Relaxed structures from a DFT study of B substituting for Si at the coincidence interface of B20 CoSi(001) with N-terminated TiN(111)

They can include metastable forms and reference structures, such as a clean host or a free molecule. Learned potentials proposed many of the starting structures, and made any amorphous part.

A periodic cell (BCo72N60Si71Ti45), relaxed in r2SCAN with the first 54 atoms held:
249
Lattice="8.7644 0 0 -4.3822 13.1466 0 0.7467 -0.1852 22.2947" pbc="T T T"
Ti 0.09 1.75 17.892
Ti 5.977 6.956 17.897
Ti 0.124 12.297 17.925
Ti 6.015 1.684 18.019
Ti 1.597 4.384 18.033
Ti 4.493 4.379 17.973
Ti 3.064 6.923 18.027
Ti 3.074 1.722 18.06
Ti 7.395 4.309 18.058
Ti 0.034 7.047 18.051
Ti 1.582 9.596 18.06
Ti 4.477 9.56 18.067
Ti -1.312 9.662 18.142
Ti -2.784 12.291 18.069
Ti 3.059 12.15 18.187
N 5.948 5.239 18.941
N 3.077 0.031 19.008
N 5.958 -0.015 18.958
N 1.532 2.603 18.969
N 4.574 2.638 19.04
N 7.462 2.602 19.043
N 3.011 5.203 19.038
N 0.084 5.272 19.012
N 8.906 0.105 19.114
N 4.559 7.703 19.064
N -1.406 7.953 19.092
N 0.186 10.664 19.104
N 1.567 7.877 19.211
N 3.033 10.432 19.178
N -2.846 10.471 19.238
Co 2.188 0.262 20.638
Si 5.327 7.133 20.629
Co -2.133 9.058 20.647
Co 2.132 9.245 20.639
Co 6.234 0.248 20.744
Si 5.294 2.733 20.652
Si 1.304 2.799 20.677
Si 0.887 11.247 20.675
Si -0.209 4.94 20.756
Co 2.172 4.979 20.778
Co 6.237 5.01 20.767
Si 1.281 7.085 20.806
Si -3.098 11.272 20.809
Si 8.546 0.301 20.894
Co 7.627 2.656 21.034
Co 3.392 11.308 21.538
Si 4.17 0.264 21.617
Si -0.113 9.065 21.648
Si 4.188 4.735 21.657
Co -0.956 6.961 21.7
Si 4.215 9.076 21.666
Co 3.294 2.582 21.787
Co 3.347 6.999 21.851
Co -1.056 11.274 21.852
Co 0.265 1.769 0.307
Co 4.809 1.872 0.522
Si 5.743 4.076 0.549
Si 1.216 4.099 0.647
Co 0.401 6.202 0.64
Co 4.801 10.55 0.634
Co 0.441 10.61 0.647
Si 1.303 12.821 0.62
Si -3.154 12.87 0.644
Co 4.808 6.244 0.684
Si 5.682 8.431 0.681
Si 1.273 8.491 0.727
Si 7.001 1.869 1.301
Si 2.652 1.847 1.494
Si -1.71 6.203 1.465
Si 2.644 10.675 1.479
Co 3.519 12.783 1.54
Co -0.866 3.955 1.555
Co 3.564 3.998 1.556
Si 2.666 6.239 1.564
Co -0.842 8.383 1.584
Co 3.546 8.416 1.606
Si -1.708 10.618 1.582
Co -0.846 12.785 1.568
Co 1.304 0.552 2.809
Co 5.706 0.558 2.786
Si 0.431 2.657 2.836
Si 4.855 2.665 2.833
Co 1.315 4.903 2.819
Co 5.72 4.899 2.799
Si 0.459 7.058 2.888
Si 4.856 7.055 2.885
Co 1.324 9.334 2.856
Co 5.703 9.313 2.856
Si 0.46 11.472 2.895
Si 4.828 11.46 2.881
Si 3.46 0.489 3.699
Si 7.82 0.502 3.669
Co 2.577 2.709 3.718
Co 6.964 2.708 3.727
Si -0.919 4.858 3.675
Si 3.47 4.855 3.683
Co -1.781 7.11 3.742
Si -0.913 9.258 3.726
Si 3.454 9.28 3.719
Co 2.591 7.119 3.75
Co -1.792 11.504 3.775
Co 2.591 11.517 3.753
Co 0.378 1.8 5
Co 4.779 1.798 5.012
Si 1.259 4.045 5.036
Si 5.644 4.027 5.037
Co 0.4 6.199 5.016
Co 4.781 6.188 5.003
Co 0.39 10.602 5.043
Co 4.761 10.597 5.045
Si 5.659 8.445 5.069
Si 1.268 8.452 5.086
Si -3.138 12.812 5.075
Si 1.255 12.815 5.106
Si 2.631 1.836 5.869
Si 6.997 1.851 5.906
Co -0.888 3.997 5.905
Co 3.507 3.968 5.901
Si -1.727 6.248 5.869
Si 2.643 6.248 5.87
Co 3.5 8.406 5.934
Si -1.729 10.637 5.935
Si 2.613 10.656 5.922
Co -0.862 8.404 5.96
Co -0.876 12.751 5.981
Co 3.471 12.765 5.977
Co 5.717 4.888 7.149
Co 1.307 0.525 7.191
Si 0.435 2.686 7.182
Co 1.328 4.934 7.165
Si 4.84 7.063 7.191
Co 5.73 9.303 7.192
Co 1.314 9.357 7.207
Co 5.662 0.534 7.253
Si 4.807 2.63 7.321
Si 0.462 7.103 7.29
Si 4.808 11.468 7.272
Si 0.408 11.439 7.466
Si 3.442 4.811 8.026
Si 3.424 0.483 8.138
Co 2.558 2.714 8.079
Si -0.922 4.853 8.082
Co -1.789 7.056 8.075
Co 2.572 7.107 8.12
Si 3.396 9.204 8.1
Si 7.718 0.496 8.171
Co 6.965 2.743 8.171
Si -0.857 9.235 8.197
Co -1.804 11.43 8.218
Co 2.433 11.572 8.478
Co 0.365 1.847 9.224
Co 4.77 6.112 9.193
Co 0.45 6.162 9.342
Co 4.707 10.538 9.261
Si 5.628 4.008 9.391
Si 1.312 4.072 9.391
Si 5.614 8.393 9.39
Co 4.607 1.804 9.543
Si -3.232 12.836 9.452
Co 0.312 10.464 9.986
Si 1.167 12.848 10.065
Si 2.698 6.036 10.237
Si 2.315 1.855 10.345
Co -1.094 8.129 10.263
Co 3.603 8.139 10.269
Si 1.216 8.182 10.263
Co -1.145 12.805 10.292
Co 3.558 3.904 10.415
Co -0.699 4.056 10.393
Si 6.771 5.998 10.377
Si 2.719 10.307 10.361
Si -2.039 10.417 10.381
B 7.727 1.961 10.55
Co 3.536 13.052 10.465
N 7.435 2.636 11.766
N 4.52 2.69 11.79
N 3.031 5.252 11.831
N 1.691 13.039 11.813
N 1.668 2.471 11.927
N 8.941 -0.051 12.045
N 0.071 5.179 11.953
N 6.035 5.434 11.952
N 1.554 7.857 12.006
N 4.477 7.933 11.991
N -2.743 10.49 11.998
N 0.174 10.532 11.98
N 3.058 -0.011 12.077
N -1.342 7.891 12.093
N 3.009 10.523 12.055
Ti 4.56 0.982 12.766
Ti 0.197 3.503 12.901
Ti 7.457 0.842 12.955
Ti 3.066 3.505 12.989
Ti 5.967 3.554 12.951
Ti 1.533 6.1 13.013
Ti 4.535 6.206 12.968
Ti 3.062 8.742 13.015
Ti 0.103 8.823 12.966
Ti -1.279 11.432 12.999
Ti 4.541 11.407 13.006
Ti 1.605 0.83 13.102
Ti -1.299 6.174 13.117
Ti 5.962 8.752 13.057
Ti 1.571 11.376 13.114
N 5.972 1.755 14.189
N 1.588 4.34 14.249
N 4.519 4.4 14.217
N 7.444 4.351 14.25
N 0.122 1.731 14.282
N 3.098 1.748 14.264
N 0.146 7 14.331
N 3.025 6.999 14.285
N 5.958 7.023 14.313
N -1.325 9.643 14.344
N 1.576 9.629 14.35
N 4.5 9.638 14.332
N -2.792 12.23 14.333
N 0.14 12.26 14.319
N 3.062 12.263 14.298
Ti 7.434 2.645 15.433
Ti 3.067 0.002 15.497
Ti 5.988 0.033 15.468
Ti 1.596 2.617 15.486
Ti 4.533 2.612 15.451
Ti 0.125 5.21 15.53
Ti 3.058 5.244 15.457
Ti 5.956 5.26 15.473
Ti -1.319 7.903 15.534
Ti 1.579 7.885 15.536
Ti 4.479 7.871 15.536
Ti 8.876 -0.052 15.559
Ti -2.792 10.501 15.569
Ti 0.118 10.496 15.558
Ti 3.059 10.503 15.581
N 1.602 0.862 16.728
N 4.514 0.905 16.705
N 7.427 0.867 16.688
N 0.118 3.498 16.684
N 3.044 3.49 16.695
N 5.979 3.49 16.669
N -1.317 6.125 16.707
N 1.57 6.125 16.732
N 4.486 6.1 16.706
N 1.613 11.39 16.744
N 3.036 8.729 16.797
N 0.114 8.781 16.795
N 5.97 8.774 16.762
N -1.35 11.389 16.762
N 4.504 11.367 16.817

A periodic cell (BCo72N60Si71Ti45), relaxed in r2SCAN with the first 54 atoms held:
249
Lattice="8.7644 0 0 -4.3822 13.1466 0 0.7467 -0.1852 22.2947" pbc="T T T"
Ti 0.09 1.75 17.892
Ti 5.977 6.956 17.897
Ti 0.124 12.297 17.925
Ti 6.015 1.684 18.019
Ti 1.597 4.384 18.033
Ti 4.493 4.379 17.973
Ti 3.064 6.923 18.027
Ti 3.074 1.722 18.06
Ti 7.395 4.309 18.058
Ti 0.034 7.047 18.051
Ti 1.582 9.596 18.06
Ti 4.477 9.56 18.067
Ti -1.312 9.662 18.142
Ti -2.784 12.291 18.069
Ti 3.059 12.15 18.187
N 5.948 5.239 18.941
N 3.077 0.031 19.008
N 5.958 -0.015 18.958
N 1.532 2.603 18.969
N 4.574 2.638 19.04
N 7.462 2.602 19.043
N 3.011 5.203 19.038
N 0.084 5.272 19.012
N 8.906 0.105 19.114
N 4.559 7.703 19.064
N -1.406 7.953 19.092
N 0.186 10.664 19.104
N 1.567 7.877 19.211
N 3.033 10.432 19.178
N -2.846 10.471 19.238
Co 2.188 0.262 20.638
Si 5.327 7.133 20.629
Co -2.133 9.058 20.647
Co 2.132 9.245 20.639
Co 6.234 0.248 20.744
Si 5.294 2.733 20.652
Si 1.304 2.799 20.677
Si 0.887 11.247 20.675
Si -0.209 4.94 20.756
Co 2.172 4.979 20.778
Co 6.237 5.01 20.767
Si 1.281 7.085 20.806
Si -3.098 11.272 20.809
Si 8.546 0.301 20.894
Co 7.627 2.656 21.034
Co 3.392 11.308 21.538
Si 4.17 0.264 21.617
Si -0.113 9.065 21.648
Si 4.188 4.735 21.657
Co -0.956 6.961 21.7
Si 4.215 9.076 21.666
Co 3.294 2.582 21.787
Co 3.347 6.999 21.851
Co -1.056 11.274 21.852
Co 0.277 1.77 0.303
Co 4.827 1.876 0.512
Si 5.762 4.082 0.544
Si 1.231 4.105 0.645
Co 0.416 6.206 0.638
Co 4.814 10.548 0.629
Co 0.456 10.612 0.639
Si 1.32 12.824 0.615
Si -3.139 12.874 0.64
Co 4.825 6.246 0.678
Si 5.695 8.434 0.678
Si 1.286 8.495 0.723
Si 7.021 1.877 1.291
Si 2.679 1.852 1.49
Si -1.689 6.208 1.462
Si 2.665 10.678 1.472
Co 3.541 12.786 1.534
Co -0.843 3.962 1.554
Co 3.587 4.003 1.552
Si 2.689 6.243 1.56
Co -0.822 8.385 1.581
Co 3.567 8.416 1.603
Si -1.686 10.62 1.576
Co -0.824 12.789 1.561
Co 1.338 0.558 2.8
Co 5.741 0.563 2.775
Si 0.468 2.667 2.826
Si 4.893 2.675 2.818
Co 1.351 4.909 2.816
Co 5.755 4.905 2.795
Co 1.358 9.336 2.849
Si 0.493 7.064 2.882
Si 4.891 7.061 2.88
Co 5.736 9.314 2.851
Si 0.494 11.475 2.88
Si 4.862 11.464 2.869
Si 3.499 0.498 3.685
Si 7.863 0.511 3.654
Co 2.618 2.719 3.706
Co 7.006 2.719 3.712
Si -0.878 4.869 3.674
Si 3.513 4.865 3.677
Co -1.742 7.115 3.737
Co 2.631 7.121 3.744
Si -0.876 9.263 3.719
Si 3.493 9.283 3.713
Co 2.632 11.517 3.735
Co -1.753 11.508 3.759
Co 0.44 1.815 4.987
Co 4.831 1.808 4.987
Si 5.703 4.043 5.032
Si 1.311 4.059 5.032
Co 0.453 6.208 5.01
Co 4.835 6.195 4.999
Co 0.439 10.607 5.025
Co 4.814 10.602 5.031
Si 5.708 8.449 5.066
Si 1.321 8.459 5.075
Si -3.081 12.824 5.056
Si 1.304 12.818 5.073
Si 2.691 1.851 5.858
Si 7.067 1.863 5.865
Co -0.825 4.024 5.914
Co 3.561 3.986 5.891
Si -1.668 6.264 5.869
Si 2.701 6.256 5.865
Co 3.557 8.407 5.929
Si -1.675 10.649 5.919
Si 2.671 10.662 5.908
Co 3.536 12.767 5.934
Co -0.805 8.42 5.951
Co -0.823 12.76 5.954
Co 1.375 0.538 7.177
Co 5.75 0.529 7.194
Si 4.874 2.632 7.239
Si 0.522 2.715 7.175
Co 1.399 4.938 7.165
Co 5.778 4.907 7.151
Si 4.909 7.069 7.207
Co 5.792 9.318 7.182
Co 1.377 9.365 7.187
Si 4.874 11.47 7.25
Si 0.536 7.116 7.278
Si 0.471 11.45 7.438
Si 3.514 4.838 8.033
Si 3.519 0.488 8.114
Si 7.834 0.454 8.098
Co 2.671 2.719 8.099
Co 7.043 2.761 8.086
Si -0.883 4.942 8.128
Co -1.703 7.121 8.053
Co 2.655 7.108 8.1
Si 3.458 9.213 8.094
Si -0.783 9.274 8.175
Co -1.735 11.449 8.207
Co 2.501 11.546 8.422
Co 0.412 1.874 9.196
Co 4.77 10.548 9.248
Si 5.673 3.984 9.309
Co 4.869 6.104 9.255
Co 0.592 6.194 9.326
Si 1.337 4.07 9.401
Si 5.687 8.382 9.387
Si -3.126 12.875 9.41
Co 4.852 1.8 9.45
Co 0.37 10.502 10.001
Si 1.255 12.832 10.145
Si 7.125 1.87 10.226
Si 2.78 6.038 10.246
Co -1.004 8.233 10.248
Co 3.663 8.147 10.262
Si 1.303 8.197 10.291
Co -1.068 12.87 10.288
Si 2.363 1.887 10.365
Co 3.597 3.854 10.393
Co -0.769 4.134 10.383
Si 2.782 10.333 10.356
Si -1.995 10.423 10.375
Co 3.658 12.875 10.386
B 6.177 5.337 10.675
N 7.361 2.642 11.817
N 3.03 5.242 11.841
N 1.627 2.468 11.929
N 4.477 2.685 11.889
N 0.064 5.182 11.911
N 1.593 13.023 11.931
N 8.913 -0.049 12.023
N 5.915 5.339 12.026
N -1.361 7.894 12.021
N 1.534 7.858 12.034
N 4.456 7.918 12.004
N -2.741 10.498 11.981
N 0.161 10.526 11.981
N 3.024 0.003 12.069
N 2.992 10.524 12.066
Ti 4.506 0.954 12.885
Ti 0.134 3.473 12.868
Ti 7.438 0.83 12.953
Ti 3.036 3.508 12.983
Ti 1.5 6.088 13.007
Ti -1.307 6.19 12.958
Ti 0.079 8.822 12.977
Ti 3.04 8.752 13.008
Ti -1.295 11.439 12.992
Ti 4.533 11.405 12.986
Ti 1.573 0.829 13.107
Ti 5.921 3.494 13.056
Ti 4.463 6.224 13.056
Ti 5.937 8.744 13.051
Ti 1.554 11.378 13.138
N 5.954 1.743 14.231
N 1.555 4.339 14.246
N 0.096 1.731 14.279
N 3.06 1.746 14.286
N 4.474 4.393 14.262
N 7.422 4.355 14.251
N 0.105 6.982 14.306
N 2.995 7.001 14.299
N 5.953 7.016 14.294
N -1.341 9.641 14.336
N 4.491 9.636 14.328
N -2.807 12.226 14.33
N 0.117 12.256 14.334
N 3.054 12.254 14.308
N 1.559 9.617 14.357
Ti 3.046 -0.007 15.509
Ti 5.974 0.041 15.478
Ti 1.57 2.615 15.485
Ti 4.501 2.619 15.487
Ti 7.416 2.631 15.453
Ti 0.091 5.208 15.511
Ti 3.03 5.243 15.484
Ti 5.951 5.272 15.472
Ti -1.341 7.885 15.513
Ti 1.574 7.874 15.537
Ti 4.464 7.88 15.542
Ti 8.863 -0.058 15.559
Ti -2.798 10.495 15.562
Ti 0.102 10.488 15.563
Ti 3.05 10.495 15.58
N 1.589 0.858 16.73
N 4.503 0.901 16.715
N 7.422 0.86 16.696
N 0.104 3.501 16.685
N 3.025 3.49 16.707
N 5.968 3.494 16.678
N -1.327 6.127 16.703
N 1.552 6.124 16.733
N 4.477 6.102 16.707
N 1.607 11.381 16.747
N 3.024 8.726 16.8
N 0.102 8.777 16.789
N 5.964 8.771 16.757
N -1.36 11.386 16.765
N 4.497 11.364 16.815

A periodic cell (BCo72N60Si71Ti45), relaxed in r2SCAN with the first 54 atoms held:
249
Lattice="8.7644 0 0 -4.3822 13.1466 0 0.7467 -0.1852 22.2947" pbc="T T T"
Ti 0.09 1.75 17.892
Ti 5.977 6.956 17.897
Ti 0.124 12.297 17.925
Ti 6.015 1.684 18.019
Ti 1.597 4.384 18.033
Ti 4.493 4.379 17.973
Ti 3.064 6.923 18.027
Ti 3.074 1.722 18.06
Ti 7.395 4.309 18.058
Ti 0.034 7.047 18.051
Ti 1.582 9.596 18.06
Ti 4.477 9.56 18.067
Ti -1.312 9.662 18.142
Ti -2.784 12.291 18.069
Ti 3.059 12.15 18.187
N 5.948 5.239 18.941
N 3.077 0.031 19.008
N 5.958 -0.015 18.958
N 1.532 2.603 18.969
N 4.574 2.638 19.04
N 7.462 2.602 19.043
N 3.011 5.203 19.038
N 0.084 5.272 19.012
N 8.906 0.105 19.114
N 4.559 7.703 19.064
N -1.406 7.953 19.092
N 0.186 10.664 19.104
N 1.567 7.877 19.211
N 3.033 10.432 19.178
N -2.846 10.471 19.238
Co 2.188 0.262 20.638
Si 5.327 7.133 20.629
Co -2.133 9.058 20.647
Co 2.132 9.245 20.639
Co 6.234 0.248 20.744
Si 5.294 2.733 20.652
Si 1.304 2.799 20.677
Si 0.887 11.247 20.675
Si -0.209 4.94 20.756
Co 2.172 4.979 20.778
Co 6.237 5.01 20.767
Si 1.281 7.085 20.806
Si -3.098 11.272 20.809
Si 8.546 0.301 20.894
Co 7.627 2.656 21.034
Co 3.392 11.308 21.538
Si 4.17 0.264 21.617
Si -0.113 9.065 21.648
Si 4.188 4.735 21.657
Co -0.956 6.961 21.7
Si 4.215 9.076 21.666
Co 3.294 2.582 21.787
Co 3.347 6.999 21.851
Co -1.056 11.274 21.852
Co 0.267 1.771 0.308
Co 4.812 1.875 0.52
Si 5.746 4.08 0.548
Si 1.218 4.102 0.647
Co 0.403 6.205 0.64
Co 0.443 10.613 0.647
Co 4.803 10.552 0.635
Si 1.307 12.824 0.62
Si -3.151 12.872 0.645
Co 4.811 6.247 0.684
Si 5.685 8.435 0.681
Si 1.276 8.494 0.727
Si 7.004 1.874 1.298
Si 2.657 1.851 1.494
Si -1.706 6.209 1.466
Si 2.649 10.68 1.479
Co 3.523 12.788 1.542
Co -0.862 3.961 1.556
Co 3.568 4.002 1.556
Si 2.67 6.243 1.564
Co -0.838 8.388 1.585
Co 3.55 8.42 1.606
Si -1.704 10.623 1.583
Co -0.842 12.789 1.567
Co 1.31 0.559 2.812
Co 5.713 0.565 2.786
Si 0.436 2.664 2.834
Si 4.862 2.672 2.829
Co 1.319 4.91 2.818
Co 5.725 4.906 2.799
Si 0.465 7.065 2.888
Si 4.863 7.063 2.885
Co 1.33 9.34 2.857
Co 5.71 9.319 2.857
Si 0.468 11.478 2.894
Si 4.836 11.467 2.882
Si 3.47 0.497 3.697
Si 7.828 0.512 3.668
Co 2.582 2.716 3.715
Co 6.971 2.719 3.724
Si -0.914 4.867 3.676
Si 3.475 4.865 3.68
Co -1.774 7.119 3.744
Co 2.597 7.127 3.749
Si -0.905 9.267 3.728
Si 3.463 9.289 3.72
Co -1.782 11.513 3.776
Co 2.6 11.524 3.753
Co 0.387 1.815 5.005
Co 4.789 1.81 5.007
Si 5.649 4.038 5.036
Si 1.262 4.055 5.033
Co 0.405 6.207 5.016
Co 4.79 6.197 5.003
Co 0.401 10.615 5.044
Co 4.776 10.608 5.049
Si 1.278 8.463 5.086
Si 5.671 8.455 5.072
Si -3.121 12.823 5.074
Si 1.267 12.826 5.104
Si 2.644 1.846 5.866
Si 7.005 1.875 5.9
Co -0.887 4.005 5.921
Co 3.504 3.979 5.889
Si -1.72 6.255 5.872
Si 2.65 6.257 5.865
Co 3.511 8.415 5.933
Si -1.71 10.652 5.941
Si 2.627 10.665 5.923
Co -0.851 8.414 5.962
Co -0.856 12.766 5.992
Co 3.487 12.778 5.967
Co 1.33 0.539 7.191
Co 5.696 0.573 7.246
Si 0.456 2.711 7.18
Co 1.337 4.938 7.167
Co 5.708 4.887 7.154
Si 4.849 7.071 7.193
Co 5.753 9.316 7.199
Co 1.325 9.368 7.206
Si 4.806 2.66 7.309
Si 0.477 7.112 7.286
Si 4.838 11.475 7.267
Si 0.421 11.456 7.471
Si 3.446 4.818 8.013
Si 7.778 0.47 8.128
Co 2.598 2.702 8.096
Si -0.924 4.877 8.114
Co -1.777 7.056 8.07
Co 2.594 7.11 8.106
Si 3.407 9.214 8.101
Si 3.493 0.53 8.153
Co 6.88 2.869 8.247
Si -0.838 9.235 8.203
Co -1.775 11.452 8.243
Co 2.445 11.564 8.454
B 5.391 4.078 9.096
Co 0.35 1.882 9.188
Co 4.804 6.063 9.181
Co 0.484 6.172 9.336
Co 4.725 10.546 9.258
Si 1.35 4.086 9.389
Si 5.623 8.38 9.384
Si -3.18 12.881 9.434
Co 4.815 1.91 9.629
Co 0.306 10.469 9.997
Si 1.206 12.841 10.129
Si 2.725 6.056 10.226
Si 2.317 1.893 10.345
Si 7.092 1.904 10.253
Co 3.621 3.95 10.325
Si 6.744 5.907 10.333
Co -1.093 8.097 10.263
Co 3.617 8.144 10.258
Si 1.224 8.188 10.276
Co -1.098 12.894 10.28
Si 2.738 10.325 10.361
Si -2.028 10.386 10.376
Co 3.599 12.897 10.418
Co -0.579 4.083 10.473
N 4.528 2.666 11.755
N 7.408 2.664 11.813
N 3.043 5.241 11.807
N 1.652 2.466 11.919
N 6.035 5.386 11.921
N 1.628 13.013 11.902
N 8.925 -0.049 12.023
N 0.1 5.172 11.962
N 1.553 7.856 12.014
N 4.476 7.926 11.987
N -2.735 10.491 11.987
N 0.167 10.525 11.989
N 3.047 -0.018 12.077
N -1.344 7.889 12.087
N 2.996 10.514 12.064
Ti 4.531 0.972 12.818
Ti 0.172 3.471 12.926
Ti 3.062 3.507 12.945
Ti 5.945 3.568 12.942
Ti 7.455 0.843 12.961
Ti 1.522 6.083 13.005
Ti 4.531 6.203 12.969
Ti 3.063 8.735 13.014
Ti 0.103 8.819 12.974
Ti -1.283 11.427 13.007
Ti 4.534 11.406 12.987
Ti 1.592 0.824 13.098
Ti -1.304 6.174 13.084
Ti 5.961 8.746 13.056
Ti 1.565 11.375 13.138
N 5.967 1.753 14.205
N 1.59 4.335 14.246
N 4.505 4.396 14.209
N 0.113 1.727 14.279
N 3.086 1.745 14.261
N 7.437 4.349 14.254
N 0.142 6.987 14.325
N 3.029 6.992 14.281
N 5.959 7.016 14.3
N -1.327 9.639 14.344
N 4.501 9.634 14.328
N -2.798 12.226 14.329
N 0.132 12.254 14.334
N 3.063 12.255 14.304
N 1.573 9.617 14.359
Ti 7.423 2.639 15.441
Ti 3.062 -0.004 15.501
Ti 5.985 0.025 15.479
Ti 1.595 2.612 15.481
Ti 4.523 2.613 15.451
Ti 0.123 5.211 15.53
Ti 3.06 5.239 15.454
Ti 5.956 5.256 15.466
Ti -1.324 7.893 15.528
Ti 1.583 7.873 15.535
Ti 4.483 7.868 15.535
Ti 8.873 -0.053 15.555
Ti -2.795 10.496 15.567
Ti 0.114 10.486 15.566
Ti 3.06 10.492 15.583
N 1.599 0.86 16.728
N 4.511 0.905 16.706
N 7.426 0.865 16.691
N 0.114 3.496 16.682
N 3.041 3.489 16.694
N 5.974 3.49 16.669
N -1.318 6.122 16.705
N 1.567 6.12 16.731
N 4.485 6.098 16.704
N 1.613 11.385 16.747
N 3.036 8.725 16.797
N 0.113 8.775 16.794
N 5.97 8.771 16.762
N -1.353 11.387 16.764
N 4.503 11.365 16.816
